formula & space group & method & computed electronic band gap [eV] \\
\hline
rhombohedral Na$_3$Cu$_3$P$_2$ & R$\bar{3}$m & HSEsol & 0.98 \\